According to r²SCAN+rVV10, Fm-3m HfO2(111), distorted by relaxation, on Fm-3m TaN(100) (remark: it rests on a soft mode; an idealized interface; this method failed its lab check) has a static (relaxed-ion) inverse interfacial capacitance of -1.4 m²/F and a static EOT adder with relaxed ions of -0.5 Å.

According to a dielectric-dependent hybrid with spin–orbit coupling, the junction between Na0.5Ag0.5NbO3 and AgNbO3, (001) orientation, at the in-plane lattice constant of LaGa0.75Sc0.25O3 (remark: this method failed a lab check: barrier for electrons) has an electron barrier from Na0.5Ag0.5NbO3 into AgNbO3 of -0.105 eV.

At the r²SCAN+rVV10 level, HfO2(110) (Pca21)/Au(110) (Fm-3m) (remark: this method missed its lab check) shows an out-of-plane electronic dielectric constant of the film of 4.78.

At the r2SCAN level, P substituting for Si at the interface between Ti3SiC2(0001) and 4H-SiC(0001) (at a coverage of 0.76 × 10¹⁴ atoms cm⁻²) (remark: the reference site may not be converged; an idealized interface; this method failed its lab check on Si and Ge) shows a segregation energy from bulk 4H-SiC of -1.42 eV and an interface segregation energy with respect to a bulk-like site in Ti3SiC2 of 1.30 eV.

At the r²SCAN+rVV10 level, P63/mmc Pt2B(10-10) on Fm-3m ScSe(100) shows a W_sep of 2.38 J m-2, a shortest nearest-neighbour distance across the interface of 2.51 Å and a V_CPD of 2.27 eV.

According to dielectric-dependent PBE0, a-Ti0.8Zn0.2O1.8 on top of 1L-WS2 (remark: a learned potential made the glass; this method failed its lab check) has a calculated band-gap energy of the gate insulator of 4.666 eV.

According to r²SCAN with HSE06 band edges, HfC in contact with 4H-SiC(000-1) (remark: this method failed its lab check) has an Ec − EF at the interface of 0.11 eV and an EF − Ev at the interface of 3.03 eV.

At the r²SCAN+rVV10 level, HfSiS(001) (P4/nmm)/Sc2O3(100) (Ia-3) shows a shortest nearest-neighbour distance across the interface of 2.01 Å and an interface dipole Δ of 0.70 eV.

At the r2SCAN level, LaIr5 in contact with GaN(0001) shows an interface energy E_int of 0.21 J m-2.

According to r²SCAN+rVV10, WP2(010) (Cmc21)/CsN3(101) (I4/mcm) has a shortest nearest-neighbour distance across the interface of 2.23 Å and an interface dipole Δ of 2.15 eV.

According to r²SCAN with HSE06 band edges, Pd5In3 in contact with Ge(001) (remark: this method failed its lab check) has an Ec − EF at the interface of 0.64 eV and an EF − Ev at the interface of 0.01 eV.

According to r²SCAN+rVV10, Pm-3m CuAu3(100) on Pa-3 SrN2O6(100) (remark: this method failed a lab check: work of separation) has a W_sep of 0.47 J m-2.